germanium-doped wurtzite Al$_{0.67}$Sc$_{0.33}$N (6.25% of the cation sites) with 2.08% compensating cation vacancies, stress-free, Al$_{28}$Sc$_{16}$Ge$_3$N$_{48}$ SQS supercell, one configuration; HSE06 on r²SCAN+rVV10 geometries (remark: this method missed its lab check); calculated band gap (counting any defect levels): 3.79 eV
Mg on In's site with added H near the interface of amorphous HfO2 on amorphous In3GaZn2O8, 3.2 Å into the amorphous In3GaZn2O8 from interface 1; DFT (r2SCAN) (remark: one site in one model; not checked against measurements); binding energy (positive if bound) relative to a free H atom (charge 0 before and after): 4.50 eV; binding energy (positive if bound) relative to a free H atom (Fermi level at the VBM of amorphous In3GaZn2O8): 4.15 eV; binding energy (positive if bound) relative to a free H atom (Fermi level at mid-gap of amorphous In3GaZn2O8): 3.84 eV; binding energy (positive if bound) relative to a free H atom (Fermi level at the CBM of amorphous In3GaZn2O8): 3.25 eV
N$_2$* → 2 N* on Cu(111); RPBE//rev-vdW-DF2; activation barrier from the adsorbed reactant: 4.53 eV; energy of the transition state relative to the gas-phase reactant: 4.59 eV
cubic NbC (Fm-3m, no. 225), Cu dopant on a Nb site; RPBE on r²SCAN geometries (remark: not checked against measurements; the ideal crystal is unstable in this method); solution energy (against bulk Cu and bulk Nb): 4.30 eV